Simulation summary

Compound, Symmetry, System, Functional, Mean U by linear response in r2SCAN [eV], Mean V to the ligands by linear response in r2SCAN [eV]
CoF4Mn, No. 65, element: Mn, r2SCAN+U+V, 4.70, 1.09
FeNiO5P, No. 15, element: Ni, r2SCAN+U+V, 7.02, 0.98
Cl6ReV, No. 162, element: V, r2SCAN+U+V, 5.23, 0.37
Cl2CrGa2S2, No. 8, element: Cr, r2SCAN+U+V, 5.30, 0.25
F6K2NiPd, No. 123, element: Pd, r2SCAN+U+V, 5.01, 1.49
Br4CrFe, No. 7, element: Cr, r2SCAN+U+V, 5.19, 0.18
Mn2O6SmTb, No. 31, element: Mn, r2SCAN+U+V, 6.81, 0.86
F12Li2Mg2V3, No. 162, element: V, r2SCAN+U+V, 5.36, 1.47